DFT results

Ba3PdAu3 in Imm2 | r²SCAN | reflectance (λ = 450 nm): 36 % | reflectance (λ = 550 nm): 42 % | reflectance (λ = 633 nm): 42 % | reflectance (λ = 650 nm): 42 %
C5H9LuN2O8 in C2221 | r2SCAN+rVV10 | bulk modulus K: 49 GPa
CsLiBaP₂O₇ in P2₁/c, no. 14 | r²SCAN | shear modulus of elasticity: 19.3 GPa | E: 49.3 GPa | Poisson's ratio σ: 0.28 | density: 3.76 g/cm³ | inverse volume compressibility: 36.6 GPa | universal elastic anisotropy (A_U): 0.50
HfZrAs₂S₂ in Imm2, no. 44 | r²SCAN | single-crystal elastic constant C44: 60.8 GPa | single-crystal elastic constant C55: 86.1 GPa | single-crystal elastic constant C66: 54.9 GPa
SrCaPd₄In₂ in P-6m2, no. 187 | r²SCAN | resistivity × MFP, worst axis: 26.2 ×10⁻¹⁶ Ω m²
MnCu₃Zn₄ in Pmma, no. 51 | r²SCAN | average Mn Bader charge: 0.49 e | average Cu Bader charge: -0.20 e | average Zn Bader charge: 0.03 e
La₅Ge₃S in P6₃/mcm, no. 193 | r²SCAN | ΔE_f: -1.24 eV atom⁻¹
K6InO4 in P63mc | r²SCAN | V_zz(In): -0.56 ×10²¹ V/m² | In-site field-gradient asymmetry parameter: 0.00 | modulus of the indium nuclear quadrupole coupling e²Qq/h: 10.5 MHz | highest-frequency In NQR line: 1.75 MHz
Ca6Ag16P in Im-3m | r²SCAN | colour parameter L*: 86 | CIELAB a*: 3 | b* (CIELAB color): 6 | chroma C*: 7
CsFeI₃ in C2/c, no. 15 | r2SCAN+U+rVV10 | net magnetization: 0.00 μB per atom
FrLa(SeO₄)₂ in P-3, no. 147 | r²SCAN | V_zz(Fr): 12.5 ×10²¹ V/m² | Fr-site field-gradient asymmetry parameter: 0.00 | V_zz(La): -6.55 ×10²¹ V/m² | La-site field-gradient asymmetry parameter: 0.00 | modulus of the lanthanum nuclear quadrupole coupling e²Qq/h: 32.6 MHz | highest-frequency La NQR line: 6.99 MHz
BaHfAs₂ in R-3m, no. 166 | r2SCAN+rVV10 | single-crystal elastic constant C11: 121 GPa | single-crystal elastic constant C12: 33.8 GPa | single-crystal elastic constant C13: 50.6 GPa | single-crystal elastic constant C33: 140 GPa | single-crystal elastic constant C44: 59.5 GPa | single-crystal elastic constant C14: 23.5 GPa
LaPdGa in P-62m, no. 189 | r²SCAN | bulk modulus K: 84 GPa
Y₆MgAl₃ in P2₁/m, no. 11 | r²SCAN | electronic DOS at the Fermi energy: 0.80 per eV per atom
Ag₂W₂O₇ in P-1, no. 2 | r2SCAN shifted to the HSE06 gap | absorption threshold for vertical transitions at α = 1 μm⁻¹: 3.14 eV | calculated optical absorption onset relative to E_g: 0.27 eV | absorption threshold for vertical transitions at α = 10 μm⁻¹: 3.65 eV | direct-transition absorption coefficient α(589 nm): 0.00 per μm | ideal solar cell efficiency η (thickness L = 0.5 μm, direct absorption): 3.1 %
La₂BiH₃ in C2/m, no. 12 | r²SCAN | calculated lowest direct bandgap: 0.98 eV | bandgap calculated with spin–orbit coupling (SOC): 0.52 eV